monoclinic PbMgSSe (C2/m); PET-OMat-S (machine-learned potential); lowest optical phonon at the zone centre (negative if imaginary) 31.44 cm⁻¹
Li2Ca2AsP (P-4m2); PBEsol; elastic constant C44 13.47 GPa; highest zone-centre vibration of the computed cell 346.6 cm⁻¹; Poisson's ratio (Hill average) 0.302; longitudinal speed of sound in a polycrystal 5.271 km/s; transverse speed of sound in a polycrystal 2.805 km/s; elastic Debye temperature 328.2 K